{"formula": "orthorhombic Sr5Pd2In", "sg": "Fmmm, orthorhombic", "case": "Ca(Sr) (3-fold site), 1-in-20 replacement", "xc": "r2SCAN+SOC", "DOS within ~0.4 eV of E_F [states/eV per atom]": 0.505}